Computed values

A (11-20)-oriented surface of rhombohedral MgZnSe₂ (space group R3m) (6.1 Å thick layer) was studied in HSE06@PBE, where its theoretical E_gap equals 3.32 eV.